C18H4F10N2O (space group No. 1); r²SCAN+rVV10; mean electron effective mass 4.10 electron masses
K2Sc2PaSe6 (space group No. 12); r²SCAN+rVV10; mean electron effective mass 1.40 electron masses